Calculated properties

- InGaZnO4 (amorphous), Zn atom (bonded to 5 O; 3.72 Å from the defect) at an O vacancy holding one H (charge -1; as H on metal; the missing O was bonded to 3 In and 1 Ga; nearest metals Ga at 1.5 Å, Zn at 1.9 Å, Ga at 2.2 Å, Zn at 3.2 Å and Ga at 3.3 Å): HSE06 on r2SCAN geometries (remark: such values missed their lab check; a learned potential made the glass; metals trap two of the electrons, and in HSE06 such forms are almost never as stable as charge +1) nuclear quadrupole coupling constant C_Q of ⁶⁷Zn 4.2 MHz